We ran HSE06 ΔSCF on r²SCAN+rVV10 geometries on a C atom (in C11H13Hf; bonded to 3 H and Hf) of the adsorbed product of the step O-H* + HfCp2Me2 → O-Hf(C5H5)2Me* + CH4 on α-cristobalite SiO2(101) with 4.9 Q³ silanols/nm² (surface coverage 0.61 nm⁻²) (remark: its lab check passed, but had no case like this; the product may have lower forms) and found that its C 1s XPS binding energy referred to the vacuum level of the surface before adsorption and calibrated to a single measured peak is 288.88 eV.